Compound, Space group, Case, Theory, Remark, Result, expt.
SiTi2, P31m, "H_i (q = 0), periodic cell with 27 atoms", r2SCAN, -, density of states within about 0.4 eV of the Fermi level 0.561 states/eV per atom, -
(110)-oriented Nb5Ta2 surface, I4/mmm, slab thickness = 11.6 Å, N12, doubtful: it includes the strain energy of another functional's geometry, surface energy 2.5 J/m², -
Hf3NbCN2, Imm2, "(100) surface, 11.1 Å film", PBEsol, -, work function 3.2 eV, -
Ga2Ni4Sr, I4/mcm, -, HSE06, doubtful: it includes the strain energy of another functional's geometry, formation energy -0.3 eV per atom, -
PdF5, C2/c, "neutral Pd vacancy, 36-atom cell", r2SCAN, -, density of states within about 0.4 eV of the Fermi level 0.858 states/eV per atom, -
MgZr2Rh, P4mm, -, LDA, -, density of states within about 0.2 eV of the Fermi level 0.505 states/eV per atom; mean Fermi velocity 3.775 10⁵ m/s, -
ScNi2Ga, Fm-3m, -, TM, -, density of states within about 0.4 eV of the Fermi level 0.662 states/eV per atom, -
(100)-oriented Al8Mo2Nb surface, C2/m, slab thickness = 4.5 Å, PBEsol, -, density of states within about 0.2 eV of the Fermi level 0.470 states/eV per atom, -
Se2Si, P2_1/c, "Bi_Si (site 1 of 2), 1 in every 8 substituted", LDA, -, theoretical widest gap near the Fermi level 1.024 eV; theoretical gap between filled and empty levels 0.000 eV, undoped Se2Si (phase not stated): band gap = 2.4 eV
ClFHfO6P2, P3m1, -, HSE12s, -, hole mass (harmonic mean over directions) 2.830 m_e, -
(001)-oriented Cu4Si2Y3 surface, C2/m, slab thickness = 7.7 Å, r2SCAN+SOC, -, density of states within about 0.2 eV of the Fermi level 0.472 states/eV per atom, -
ordered Si0.5Ge0.125Sn0.375, R3, "Sn_Ge (q = 0), 32-atom supercell, referenced to the pure elements", PBEsol, -, formation energy 0.0 eV, -
Pd2Sc3Zn7, C2/m, "Sc_Zn (q = 0) (site 2 of 3), 36-atom supercell, referenced to the pure elements", r2SCAN, -, formation energy 0.4 eV, -
Cd4HgSe2Te3, R3m, "(010) surface, 6.7 Å film", HSE06, -, theoretical band gap 2.0 eV, -
BHf2N, Cmcm, "Vac_Hf (q = 0) (7-fold site), periodic cell with 32 atoms", PBEsol, -, density of states within about 0.4 eV of the Fermi level 0.289 states/eV per atom, -
C5HfNbTi3, I4mm, -, r2SCAN+D3(BJ), -, density of states within about 0.4 eV of the Fermi level 0.209 states/eV per atom, -
alpha-O8V2Zn3, -, "Fe_V, 1 in every 4 substituted", optB86b-vdW, -, net spin moment of the cell 3 μB; largest spin moment on one atom 2.034 μB, -
(10-10)-oriented Cu2Si surface, P-62m, slab thickness = 9.9 Å, r2SCAN, -, work function 4.8 eV, -
PdV5, Cmmm, -, MACE-MPA-0 (machine-learned potential), -, formation energy -0.1 eV per atom, -
(100)-oriented InPu2Rh2 surface, P4/mbm, slab thickness = 3.7 Å, optB86b-vdW+SOC, -, work function 3.4 eV, -
tetragonal PtS, -, -, HSE06, -, theoretical widest gap near the Fermi level 1.707 eV; theoretical gap between filled and empty levels 1.707 eV, "band gap = 0.64 eV (tetragonal, B17, polycrystal, thermal gap, p-type)"
Mg2Pd9Ti, P4/mmm, "Sc_Ti, 1 in every 4 substituted", rev-vdW-DF2, doubtful: it includes the strain energy of another functional's geometry, substitution energy -0.6 eV, -
MgRh3Ti2, P4/mmm, "Ti_Rh (q = 0) (next to 4 Mg, 6 Rh and 4 Ti), periodic cell with 24 atoms", HSE12s, -, density of states within about 0.4 eV of the Fermi level 0.513 states/eV per atom, -
(11-20)-oriented CuPSr surface, P-6m2, slab thickness = 14.1 Å, HSE06, -, ionization energy 3.2 eV, -
BaI6Pb2, R-3m, "Vac_Ba (q = 0), periodic cell with 36 atoms", LDA, -, net spin moment of the cell 1.919 μB; largest spin moment on one atom 0.133 μB, -
orthorhombic CuGeO3, -, "Cr_Ge, 1 in every 6 substituted", rVV10, not the ground state, largest spin moment on one atom 1.171 μB, -
As2GeMg, I-42d, -, PBEsol, -, volume 25 Å³ per atom, -
Ba3Ga3NbO14Si2, P321, "H_O (site 1 of 3), 7.14% H substitution", PBEsol+DMFT, -, largest lasting moment of a d shell in the paramagnet 0.885 μB; largest instantaneous moment of a d shell 1.459 μB, -
GaRu2W, P4/mmm, "Al_Ga, 1 in every 8 substituted", r2SCAN+SOC, -, density of states within about 0.4 eV of the Fermi level 0.579 states/eV per atom, -
(11-20)-oriented GdO2Rb surface, R-3m, slab thickness = 7.0 Å, r2SCAN, -, ionization energy 3.3 eV, -
Al4GaB5P8As2, Cm, -, r2SCAN, -, energy of mixing from Al2Ga3P4As and Al2B3P4As in the R3m structure 52.56 meV/atom, -
Ba2In4IrPd, Amm2, -, rev-vdW-DF2, doubtful: it includes the strain energy of another functional's geometry, formation energy -0.5 eV per atom, -